DFT results

Hf–N bond-breaking step in wet etching of surface-oxidized hafnium nitride by aqueous H2O2 (Hf(OH)3-NH2 cluster, no O–O scission), 3 additional explicit waters, etchant concentration 1 mol/L, via initial coordination of the entering group to the metal by PBE0-D3(BJ)/SMD//B3LYP-D4 (remark: this method missed its lab check; the change with temperature is unreliable; the metal has fewer neighbors than in many solids, so may react far more easily than its film; the metal may hold too few waters; ωB97M-V's barriers on metals are below measured ones) -> log10 of the pseudo-first-order Eyring rate constant per bond in s⁻¹ at 80 °C and 1 mol/L etchant 5.7
HfZrO4 in Pc, Si–vacancy defect pair (Si_Hf–Vac_O), polar orthorhombic phase, Hf and Zr in alternate (001) planes, charge 0, on the O site with 2 Hf at 2.04 to 2.13 Å and 1 Zr at 2.17 Å, atom: Si with 3 O at 1.69 to 1.84 Å and 1 Hf at 2.92 Å, part of the defect by HSE06 ΔSCF on r²SCAN geometries (remark: such values missed their lab check; the frozen core may make Si's shifts 10 to 20% too large) -> Si 2p core-level shift with respect to Si_Hf in the 0 charge state -1.48 eV